Calculated properties

According to rev-vdW-DF2//r2SCAN+rVV10, CF$_{4}$/Si(100)-p(2×2), clean surface with buckled dimers (molecularly adsorbed at 0.85 per nm²) (remark: the same calculation in r2SCAN+rVV10 missed its lab check) has an adsorption energy (negative if bound) of -0.18 eV.